Calculated properties

Compound & Space group & Functional & Remark & ω_max(Γ) [cm-1] \\
\hline
SrLaAl3O7 & Cmm2 & r2SCAN & without LO-TO splitting & 937 \\